Relaxed structures from a DFT study of CH2CH2OH adsorbed on Ru(0001) precovered with 3.1 Me-amd per nm²

They can include metastable forms and reference structures, such as a clean host or a free molecule. Learned potentials proposed many of the starting structures, and made any amorphous part.

A slab (C22H50N10ORu100), relaxed in rev-vdW-DF2 with the first 50 atoms held:
183
Lattice="13.5531 0 0 -6.7765 11.7373 0 0 0 25" pbc="T T F"
Ru 0 1.565 6
Ru 2.711 1.565 6
Ru 5.421 1.565 6
Ru 8.132 1.565 6
Ru 10.842 1.565 6
Ru -1.355 3.912 6
Ru 1.355 3.912 6
Ru 4.066 3.912 6
Ru 6.777 3.912 6
Ru 9.487 3.912 6
Ru -2.711 6.26 6
Ru 0 6.26 6
Ru 2.711 6.26 6
Ru 5.421 6.26 6
Ru 8.132 6.26 6
Ru -4.066 8.607 6
Ru -1.355 8.607 6
Ru 1.355 8.607 6
Ru 4.066 8.607 6
Ru 6.776 8.607 6
Ru -5.421 10.955 6
Ru -2.711 10.955 6
Ru 0 10.955 6
Ru 2.711 10.955 6
Ru 5.421 10.955 6
Ru 1.355 0.782 8.138
Ru 4.066 0.782 8.138
Ru 6.777 0.782 8.138
Ru 9.487 0.782 8.138
Ru 12.198 0.782 8.138
Ru 0 3.13 8.138
Ru 2.711 3.13 8.138
Ru 5.421 3.13 8.138
Ru 8.132 3.13 8.138
Ru 10.843 3.13 8.138
Ru -1.355 5.477 8.138
Ru 1.355 5.477 8.138
Ru 4.066 5.477 8.138
Ru 6.777 5.477 8.138
Ru 9.487 5.477 8.138
Ru -2.711 7.825 8.138
Ru 0 7.825 8.138
Ru 2.711 7.825 8.138
Ru 5.421 7.825 8.138
Ru 8.132 7.825 8.138
Ru -4.066 10.172 8.138
Ru -1.355 10.172 8.138
Ru 1.355 10.172 8.138
Ru 4.066 10.172 8.138
Ru 6.777 10.172 8.138
Ru -0.007 1.565 10.291
Ru 2.707 1.569 10.279
Ru 5.424 1.569 10.271
Ru 8.128 1.568 10.284
Ru 10.85 1.568 10.269
Ru -1.359 3.898 10.271
Ru 1.353 3.9 10.279
Ru 4.057 3.909 10.28
Ru 6.78 3.899 10.283
Ru 9.478 3.911 10.275
Ru 5.409 6.246 10.274
Ru -2.708 6.266 10.279
Ru -0.014 6.271 10.262
Ru 2.717 6.251 10.262
Ru 8.146 6.257 10.255
Ru -4.062 8.604 10.282
Ru -1.362 8.604 10.298
Ru 1.342 8.608 10.274
Ru 4.054 8.601 10.268
Ru 6.777 8.608 10.272
Ru -5.427 10.951 10.284
Ru -2.711 10.952 10.266
Ru -0.005 10.96 10.277
Ru 2.712 10.957 10.257
Ru 5.429 10.959 10.286
Ru 1.376 0.78 12.314
Ru 4.07 0.79 12.291
Ru 9.513 0.779 12.294
Ru 5.39 3.119 12.312
Ru 10.831 3.135 12.308
Ru -1.373 5.482 12.308
Ru 1.36 5.468 12.272
Ru 6.799 5.496 12.319
Ru 9.511 5.459 12.306
Ru 2.664 7.824 12.349
Ru 5.398 7.82 12.295
Ru 8.133 7.806 12.296
Ru 4.053 10.146 12.291
Ru -1.353 10.189 12.313
Ru 12.192 0.74 12.425
Ru 6.755 0.799 12.395
Ru 2.696 3.11 12.43
Ru 8.134 3.106 12.436
Ru -0.004 3.155 12.389
Ru 4.108 5.499 12.385
Ru -2.742 7.835 12.439
Ru 0.044 7.838 12.389
Ru 6.748 10.148 12.386
Ru -4.061 10.179 12.376
Ru 1.387 10.18 12.366
N 1.315 7.781 14.251
H -0.949 5.258 14.424
H 1.208 5.666 14.354
N 1.653 10.062 14.431
H 9.143 0.291 14.526
N 12.17 0.385 14.525
N 6.641 0.985 14.498
N 0.149 3.478 14.453
C 4.403 5.809 14.511
O 6.799 5.833 14.502
N -3.063 8.028 14.523
H 7.396 8.186 14.503
N 6.476 10.068 14.467
N -3.964 10.161 14.452
H -1.526 11.158 14.505
H 1.646 0.164 14.556
N 8.047 2.836 14.567
N 2.413 2.986 14.558
H 10.941 2.038 14.713
H 4.406 2.415 14.785
H 9.352 4.442 14.773
H 7.615 5.391 14.806
H -2.842 5.989 14.78
H 4.307 6.878 14.785
H -1.9 3.829 14.857
H 3.526 5.286 14.912
H 5.705 4.146 15.007
C -0.914 4.288 14.991
C 1.241 6.548 15.026
C 1.571 8.887 15.016
C 5.641 5.237 15.146
C -3.413 9.164 15.141
C 7.298 1.916 15.195
C 1.257 3.244 15.172
C 6.88 8.872 15.193
C 2.306 11.131 15.166
C 5.913 11.063 15.158
C -4.426 11.325 15.184
C -0.921 11.736 15.229
H 3.183 0.255 15.435
C 11.53 1.382 15.368
C 3.559 2.72 15.417
C 8.827 3.722 15.421
C -2.782 6.896 15.391
H 3.332 10.833 15.423
H 0.326 6.51 15.64
H 6.012 8.321 15.601
H 2.116 6.402 15.676
H -1.768 6.939 15.837
H -0.294 11.008 15.775
H 5.154 0.458 15.944
H 12.264 1.993 15.916
H 9.605 3.191 16.002
H 3.855 3.611 15.997
H -0.788 4.579 16.05
H 7.583 9.078 16.019
H 10.838 0.943 16.108
H -4.96 11.06 16.114
H 1.771 11.42 16.087
H 3.373 1.92 16.153
H 8.216 4.271 16.17
H 5.719 5.474 16.231
H -3.516 6.807 16.215
C 1.832 8.73 16.495
C -3.158 9.308 16.629
C 7.226 1.952 16.709
C 1.209 3.233 16.687
H 2.833 8.295 16.668
C 5.846 11.014 16.672
H -2.239 8.778 16.913
H -3.041 10.36 16.912
H 1.1 8.057 16.962
H 1.79 9.691 17.018
H 4.817 10.823 17.024
H 12.933 0.24 17.104
H 6.688 1.098 17.127
H 8.235 1.962 17.149
H 1.607 2.277 17.063
H 6.721 2.871 17.053
H 0.19 3.336 17.074
H 1.831 4.03 17.126
H 6.483 10.232 17.092
H -3.978 8.888 17.237

A slab (C22H50N10ORu100), relaxed in rev-vdW-DF2 with the first 50 atoms held:
183
Lattice="13.5531 0 0 -6.7765 11.7373 0 0 0 25" pbc="T T F"
Ru 0 1.565 6
Ru 2.711 1.565 6
Ru 5.421 1.565 6
Ru 8.132 1.565 6
Ru 10.842 1.565 6
Ru -1.355 3.912 6
Ru 1.355 3.912 6
Ru 4.066 3.912 6
Ru 6.777 3.912 6
Ru 9.487 3.912 6
Ru -2.711 6.26 6
Ru 0 6.26 6
Ru 2.711 6.26 6
Ru 5.421 6.26 6
Ru 8.132 6.26 6
Ru -4.066 8.607 6
Ru -1.355 8.607 6
Ru 1.355 8.607 6
Ru 4.066 8.607 6
Ru 6.776 8.607 6
Ru -5.421 10.955 6
Ru -2.711 10.955 6
Ru 0 10.955 6
Ru 2.711 10.955 6
Ru 5.421 10.955 6
Ru 1.355 0.782 8.138
Ru 4.066 0.782 8.138
Ru 6.777 0.782 8.138
Ru 9.487 0.782 8.138
Ru 12.198 0.782 8.138
Ru 0 3.13 8.138
Ru 2.711 3.13 8.138
Ru 5.421 3.13 8.138
Ru 8.132 3.13 8.138
Ru 10.843 3.13 8.138
Ru -1.355 5.477 8.138
Ru 1.355 5.477 8.138
Ru 4.066 5.477 8.138
Ru 6.777 5.477 8.138
Ru 9.487 5.477 8.138
Ru -2.711 7.825 8.138
Ru 0 7.825 8.138
Ru 2.711 7.825 8.138
Ru 5.421 7.825 8.138
Ru 8.132 7.825 8.138
Ru -4.066 10.172 8.138
Ru -1.355 10.172 8.138
Ru 1.355 10.172 8.138
Ru 4.066 10.172 8.138
Ru 6.777 10.172 8.138
Ru 4.078 8.608 10.245
Ru 8.131 1.547 10.261
Ru -0.001 1.568 10.297
Ru 2.698 1.56 10.273
Ru 5.415 1.555 10.268
Ru 10.853 1.57 10.275
Ru -1.359 3.905 10.308
Ru 1.347 3.91 10.294
Ru 4.073 3.914 10.279
Ru 6.763 3.925 10.27
Ru 9.501 3.918 10.268
Ru -2.71 6.251 10.274
Ru -0.01 6.254 10.27
Ru 2.73 6.267 10.273
Ru 5.423 6.259 10.271
Ru 8.133 6.251 10.273
Ru -4.068 8.62 10.279
Ru -1.357 8.611 10.271
Ru 1.367 8.613 10.266
Ru 6.773 8.606 10.254
Ru -5.415 10.962 10.274
Ru -2.712 10.953 10.296
Ru -0.006 10.951 10.281
Ru 2.711 10.952 10.269
Ru 5.43 10.961 10.268
Ru 9.461 0.746 12.298
Ru 1.345 0.767 12.33
Ru 2.699 3.11 12.307
Ru 5.442 3.067 12.344
Ru 8.149 3.142 12.27
Ru 1.397 5.498 12.299
Ru 9.484 5.491 12.307
Ru -2.752 7.792 12.304
Ru 0.025 7.848 12.31
Ru 8.124 7.817 12.296
Ru 5.402 7.856 12.314
Ru 4.057 10.139 12.309
Ru 6.765 10.146 12.313
Ru 1.39 10.205 12.328
Ru 4.027 0.811 12.398
Ru 6.763 0.811 12.358
Ru 12.171 0.751 12.389
Ru 10.813 3.084 12.41
Ru 0.015 3.161 12.432
Ru 4.101 5.442 12.395
Ru -1.361 5.488 12.38
Ru 6.769 5.516 12.409
Ru 2.681 7.826 12.367
Ru -4.053 10.128 12.42
Ru -1.354 10.153 12.392
N 6.213 1.974 14.184
H 7.915 3.273 14.225
C 1.626 7.283 14.157
H 1.468 6.173 14.315
H 0.575 7.714 14.276
N 11.77 0.654 14.441
H 2.528 3.988 14.448
N -1.184 5.53 14.448
N 4.134 1.023 14.491
N 10.639 2.693 14.486
N -0.034 3.517 14.522
N 4.316 5.077 14.452
N 6.539 5.724 14.502
H 2.947 9.399 14.516
N -3.721 9.639 14.475
N -1.428 10.022 14.481
H -2.524 7.123 14.578
H 7.826 9.055 14.631
H 0.598 10.558 14.576
H 6.246 10.731 14.61
H 9.935 4.636 14.734
H 8.462 6.523 14.678
H 2.188 0.369 14.8
H 0.602 1.569 14.821
C 7.351 2.557 14.877
C 5.235 1.498 15.02
C 11.042 1.566 15.094
C -0.481 4.62 15.127
C 5.411 5.417 15.143
C -2.548 9.71 15.132
H 8.061 1.791 15.231
C 3.246 4.411 15.178
C -1.77 6.614 15.207
C -0.2 10.194 15.246
C 5.506 11.268 15.223
C 7.637 6.2 15.331
C -4.895 9.351 15.289
C 3.05 0.694 15.395
C 0.458 2.481 15.407
C 10.132 3.75 15.351
H 3.362 7.166 15.418
C 2.422 7.746 15.397
O 2.692 9.14 15.446
H -1.03 7.374 15.517
H 4.724 10.542 15.508
H 7.039 3.211 15.709
H 0.169 9.259 15.698
H 3.619 3.581 15.799
H 2.665 5.096 15.822
H 1.416 2.755 15.874
H 9.2 3.487 15.873
H -5.227 10.242 15.86
H 2.77 1.563 16.005
H 8.026 5.41 16.002
H 7.337 7.055 15.958
H -4.726 8.536 16.009
H 10.859 4.027 16.131
H -2.292 6.254 16.114
H -0.302 10.941 16.051
H -3.468 11.621 16.086
H 6.023 11.612 16.14
H -0.251 2.257 16.225
H 1.86 7.526 16.328
C 10.662 1.284 16.533
C 5.433 1.551 16.519
H 10.33 0.239 16.631
C -0.188 4.855 16.598
C -2.519 9.407 16.621
C 5.371 5.509 16.654
H 6.475 1.339 16.791
H -0.069 5.927 16.802
H -2.832 8.368 16.806
H 9.854 1.934 16.883
H 5.189 2.549 16.922
H 0.732 4.348 16.909
H 4.795 0.825 17.033
H 5.51 6.56 16.959
H 6.183 4.935 17.127
H 4.419 5.172 17.072
H -1.523 9.535 17.051
H 11.515 1.417 17.22
H -3.221 10.038 17.188
H -0.997 4.486 17.253

A slab (C22H50N10ORu100), relaxed in rev-vdW-DF2 with the first 50 atoms held:
183
Lattice="13.5531 0 0 -6.7765 11.7373 0 0 0 25" pbc="T T F"
Ru 0 1.565 6
Ru 2.711 1.565 6
Ru 5.421 1.565 6
Ru 8.132 1.565 6
Ru 10.842 1.565 6
Ru -1.355 3.912 6
Ru 1.355 3.912 6
Ru 4.066 3.912 6
Ru 6.777 3.912 6
Ru 9.487 3.912 6
Ru -2.711 6.26 6
Ru 0 6.26 6
Ru 2.711 6.26 6
Ru 5.421 6.26 6
Ru 8.132 6.26 6
Ru -4.066 8.607 6
Ru -1.355 8.607 6
Ru 1.355 8.607 6
Ru 4.066 8.607 6
Ru 6.776 8.607 6
Ru -5.421 10.955 6
Ru -2.711 10.955 6
Ru 0 10.955 6
Ru 2.711 10.955 6
Ru 5.421 10.955 6
Ru 1.355 0.782 8.138
Ru 4.066 0.782 8.138
Ru 6.777 0.782 8.138
Ru 9.487 0.782 8.138
Ru 12.198 0.782 8.138
Ru 0 3.13 8.138
Ru 2.711 3.13 8.138
Ru 5.421 3.13 8.138
Ru 8.132 3.13 8.138
Ru 10.843 3.13 8.138
Ru -1.355 5.477 8.138
Ru 1.355 5.477 8.138
Ru 4.066 5.477 8.138
Ru 6.777 5.477 8.138
Ru 9.487 5.477 8.138
Ru -2.711 7.825 8.138
Ru 0 7.825 8.138
Ru 2.711 7.825 8.138
Ru 5.421 7.825 8.138
Ru 8.132 7.825 8.138
Ru -4.066 10.172 8.138
Ru -1.355 10.172 8.138
Ru 1.355 10.172 8.138
Ru 4.066 10.172 8.138
Ru 6.777 10.172 8.138
Ru -0.006 1.568 10.291
Ru 2.705 1.568 10.275
Ru 5.424 1.569 10.268
Ru 8.133 1.564 10.284
Ru 10.848 1.567 10.268
Ru -1.358 3.898 10.272
Ru 1.351 3.9 10.277
Ru 4.059 3.904 10.282
Ru 6.782 3.896 10.275
Ru 9.481 3.908 10.276
Ru -2.708 6.266 10.281
Ru -0.016 6.27 10.26
Ru 2.713 6.257 10.254
Ru 5.421 6.266 10.272
Ru 8.14 6.265 10.26
Ru -4.063 8.601 10.283
Ru -1.363 8.602 10.299
Ru 1.337 8.61 10.271
Ru 4.068 8.603 10.273
Ru 6.773 8.604 10.276
Ru -5.429 10.947 10.284
Ru -2.711 10.951 10.26
Ru -0.006 10.962 10.28
Ru 2.711 10.956 10.259
Ru 5.428 10.954 10.288
Ru 1.368 0.776 12.308
Ru 4.076 0.794 12.289
Ru 9.518 0.772 12.295
Ru 5.387 3.112 12.305
Ru 10.834 3.135 12.309
Ru -1.377 5.486 12.31
Ru 1.353 5.471 12.264
Ru 4.077 5.484 12.332
Ru 6.813 5.473 12.311
Ru 9.51 5.465 12.303
Ru 2.644 7.841 12.323
Ru 8.126 7.8 12.316
Ru -1.355 10.194 12.311
Ru 4.058 10.154 12.298
Ru 12.193 0.75 12.415
Ru 6.759 0.805 12.402
Ru 2.703 3.114 12.418
Ru 8.142 3.101 12.428
Ru 0.003 3.16 12.395
Ru 5.391 7.732 12.403
Ru -2.749 7.839 12.442
Ru 0.039 7.836 12.397
Ru 6.748 10.146 12.392
Ru -4.052 10.179 12.362
Ru 1.387 10.182 12.367
H 3.875 5.945 14.185
H 1.295 5.66 14.335
C 4.76 6.688 14.275
N 1.379 7.776 14.253
N 1.688 10.063 14.435
N -3.861 10.239 14.429
H 9.152 0.302 14.534
N 12.196 0.455 14.511
N 6.667 1.013 14.519
N 2.482 3.098 14.536
N 0.194 3.497 14.459
H -0.888 5.292 14.463
O 6.875 5.45 14.49
N -3.063 8.072 14.527
N 6.548 10.161 14.482
H 1.594 0.116 14.582
N 7.988 2.937 14.588
H 6.962 4.463 14.611
H 7.346 8.228 14.601
H -1.185 10.954 14.588
H 10.915 2.069 14.681
H 4.55 2.87 14.724
H 9.609 4.224 14.782
H -2.882 6.028 14.797
H 4.261 7.525 14.796
H 3.287 0.531 14.871
H -1.847 3.867 14.888
C -0.858 4.316 15.018
C 1.377 6.532 15.015
C 1.615 8.887 15.02
C -3.34 9.236 15.133
C -4.245 11.488 15.05
C 7.246 1.99 15.21
C 1.322 3.307 15.162
C 5.747 6.009 15.205
C 2.338 11.137 15.168
C 5.997 11.174 15.156
C 5.934 0.007 15.278
C 11.524 1.437 15.342
C 7.001 9.03 15.274
C 3.669 3 15.374
C 8.929 3.676 15.448
C -2.79 6.939 15.399
H 3.374 10.854 15.412
H 2.308 6.383 15.589
H 0.517 6.468 15.702
H 5.045 0.424 15.778
H 5.279 5.186 15.771
H -1.765 6.964 15.822
H 12.233 2.078 15.887
H 6.164 6.716 15.937
H 6.178 8.63 15.891
H 7.839 9.279 15.945
H 3.812 3.915 15.978
H 10.846 0.98 16.085
H 3.642 2.149 16.08
H 9.523 3.003 16.089
H 8.444 4.427 16.099
H -0.719 4.585 16.08
H -0.219 11.26 16.051
H -4.442 11.41 16.136
H 1.815 11.415 16.1
H -3.511 6.87 16.234
C 1.864 8.737 16.502
C -3.032 9.379 16.611
C 7.077 2.066 16.715
C 1.291 3.307 16.678
H 2.885 8.357 16.692
C 6.018 11.178 16.674
H -2.079 8.881 16.843
H -2.942 10.427 16.912
H 6.101 1.677 17.027
H 1.164 8.023 16.955
H 1.763 9.691 17.028
H 12.905 0.46 17.063
H 1.85 2.441 17.062
H 7.163 3.1 17.072
H 0.27 3.239 17.067
H 1.764 4.207 17.108
H 6.841 10.575 17.07
H 5.08 10.768 17.091
H 7.849 1.477 17.242
H -3.803 8.908 17.244

A slab (C22H50N10ORu100), relaxed in rev-vdW-DF2 with the first 50 atoms held:
183
Lattice="13.5531 0 0 -6.7765 11.7373 0 0 0 25" pbc="T T F"
Ru 0 1.565 6
Ru 2.711 1.565 6
Ru 5.421 1.565 6
Ru 8.132 1.565 6
Ru 10.842 1.565 6
Ru -1.355 3.912 6
Ru 1.355 3.912 6
Ru 4.066 3.912 6
Ru 6.777 3.912 6
Ru 9.487 3.912 6
Ru -2.711 6.26 6
Ru 0 6.26 6
Ru 2.711 6.26 6
Ru 5.421 6.26 6
Ru 8.132 6.26 6
Ru -4.066 8.607 6
Ru -1.355 8.607 6
Ru 1.355 8.607 6
Ru 4.066 8.607 6
Ru 6.776 8.607 6
Ru -5.421 10.955 6
Ru -2.711 10.955 6
Ru 0 10.955 6
Ru 2.711 10.955 6
Ru 5.421 10.955 6
Ru 1.355 0.782 8.138
Ru 4.066 0.782 8.138
Ru 6.777 0.782 8.138
Ru 9.487 0.782 8.138
Ru 12.198 0.782 8.138
Ru 0 3.13 8.138
Ru 2.711 3.13 8.138
Ru 5.421 3.13 8.138
Ru 8.132 3.13 8.138
Ru 10.843 3.13 8.138
Ru -1.355 5.477 8.138
Ru 1.355 5.477 8.138
Ru 4.066 5.477 8.138
Ru 6.777 5.477 8.138
Ru 9.487 5.477 8.138
Ru -2.711 7.825 8.138
Ru 0 7.825 8.138
Ru 2.711 7.825 8.138
Ru 5.421 7.825 8.138
Ru 8.132 7.825 8.138
Ru -4.066 10.172 8.138
Ru -1.355 10.172 8.138
Ru 1.355 10.172 8.138
Ru 4.066 10.172 8.138
Ru 6.777 10.172 8.138
Ru 0.005 1.552 10.265
Ru 2.715 1.571 10.282
Ru 5.429 1.568 10.279
Ru 8.126 1.562 10.282
Ru 10.828 1.565 10.272
Ru -1.363 3.919 10.264
Ru 1.364 3.917 10.261
Ru 4.07 3.909 10.271
Ru 6.778 3.91 10.282
Ru 9.474 3.908 10.269
Ru -2.709 6.25 10.278
Ru 0.003 6.264 10.303
Ru 2.703 6.252 10.262
Ru 5.438 6.262 10.264
Ru 8.137 6.264 10.274
Ru -4.081 8.608 10.271
Ru -1.338 8.601 10.282
Ru 1.351 8.602 10.277
Ru 4.076 8.59 10.269
Ru 6.783 8.614 10.277
Ru -0.008 10.947 10.28
Ru -5.418 10.951 10.273
Ru -2.705 10.957 10.273
Ru 2.707 10.957 10.268
Ru 5.429 10.954 10.26
Ru 1.363 0.799 12.305
Ru 12.16 0.813 12.335
Ru -0.029 3.101 12.282
Ru 5.426 3.158 12.316
Ru 10.839 3.166 12.297
Ru 6.802 5.459 12.31
Ru 9.473 5.468 12.312
Ru -2.74 7.782 12.289
Ru 2.741 7.842 12.305
Ru 5.414 7.827 12.311
Ru 1.388 10.15 12.303
Ru 4.069 10.121 12.297
Ru 9.561 0.738 12.36
Ru 4.084 0.797 12.373
Ru 6.819 0.756 12.383
Ru 8.109 3.104 12.444
Ru 2.681 3.167 12.369
Ru 1.374 5.41 12.355
Ru -1.358 5.482 12.415
Ru 4.092 5.501 12.387
Ru 0.04 7.796 12.416
Ru 8.091 7.852 12.417
Ru -4.002 10.182 12.354
Ru -1.408 10.166 12.36
Ru 6.805 10.2 12.386
N -2.773 10.097 14.229
C 10.682 0.629 14.267
H 11.752 1.013 14.335
H 0.104 3.247 14.336
N 2.025 4.193 14.257
H -2.595 7.965 14.336
H 0.543 0.638 14.415
N 7.153 0.636 14.45
N 7.146 10.287 14.443
N 4.066 0.666 14.457
N 7.972 2.799 14.549
N 3.902 5.527 14.481
N -1.244 5.653 14.514
N 0.294 7.397 14.481
N 7.727 8.057 14.495
H 2.063 8.529 14.547
H 0.206 10.29 14.451
H 10.102 1.466 14.708
H 4.642 2.658 14.697
H 11.05 4.004 14.681
H 7.473 6.017 14.727
H 5.375 6.982 14.703
H 8.927 4.602 14.803
H 4.48 10.328 14.789
C 0.974 3.489 14.992
C -2.713 8.855 14.998
C -2.851 11.225 15.019
C 2.953 4.819 15.054
C 7.368 9.169 15.139
H 2.776 10.727 15.104
C 3.798 11.131 15.135
C 7.541 1.696 15.161
C -0.481 6.537 15.159
C 1.375 8.016 15.245
C 0.24 11.123 15.177
C -6.351 11.559 15.158
C 4.21 1.84 15.302
C -2.053 4.767 15.334
C 4.79 6.296 15.335
H 9.042 6.619 15.267
C 7.962 6.852 15.251
H 1.317 2.528 15.415
C 8.456 3.844 15.427
H -3.624 8.67 15.588
H 13.06 0.042 15.728
H 3.237 2.183 15.683
H -1.829 8.841 15.659
H 0.548 4.106 15.796
H -2.874 5.304 15.841
H 1.964 7.268 15.801
H -0.691 11.064 15.761
H -5.489 11.615 15.841
H 5.498 5.645 15.881
H 1.078 10.951 15.871
H 7.646 4.32 16.012
H 1.025 8.777 15.965
H 9.212 3.468 16.143
H -1.467 4.243 16.112
H 4.234 6.906 16.07
H 4.877 1.655 16.16
H 7.592 6.878 16.288
C -3.099 11.082 16.505
O 4.176 11.37 16.525
C 2.93 4.695 16.563
C 7.141 9.159 16.64
C 7.515 1.648 16.677
C -0.525 6.581 16.675
H -3.893 10.348 16.692
H 10.601 0.512 16.753
H 2.304 3.872 16.916
H 3.952 4.529 16.937
H 6.34 8.444 16.883
H 3.373 0.296 16.955
H 2.567 5.621 17.04
H -1.565 6.522 17.026
H 6.81 10.136 17.002
H -2.209 10.721 17.047
H 6.891 0.832 17.052
H 8.525 1.511 17.1
H 7.126 2.59 17.088
H 0.012 5.734 17.135
H -0.087 7.503 17.07
H 8.033 8.85 17.209
